Formula  Space group  Case  Theory  Remark  Result
AsGaInN  No. 160  -  MACE-MPA-0 (machine-learned potential)  -  volume per atom 19.5 Å3/atom
InN2Y  No. 123  -  PBEsol  -  volume per atom 13.5 Å3/atom
Ni3PtRu4  No. 123  -  PET-OMat-S (machine-learned potential)  -  K0 248 GPa
AsGa3NP  No. 8  -  PBEsol  doubtful: the result may have an error that comes from the set-up or the analysis  average distance from the Ga site to its first coordination shell 2.203 Å
Hf3N4Zr  No. 65  -  PET-OMat-S (machine-learned potential)  without LO-TO splitting  highest Γ-point phonon frequency 515 1/cm
HfN4TaTi2  No. 156  -  PBE  -  a-axis lattice constant 3.010 Å; c-axis length 21.29 Å; mass density 10.16 g/cm3; ⟨dNN⟩ 2.175 Å; shortest Hf–neighbor distance in the first coordination shell 2.204 Å; maximum distance from Hf to its first-shell neighbors 2.264 Å
Al3CuNi  No. 156  +3.6% [1-100]/[0001] shear strain  PET-OMAD-S (machine-learned potential)  -  ΔE vs. the undeformed cell 4.213 meV atom⁻¹; shear stress 2.654 GPa
GaIn5P5Sb  No. 156  -  PBEsol  -  lowest optical-branch frequency at the BZ center (negative for an imaginary mode) 25.06 1/cm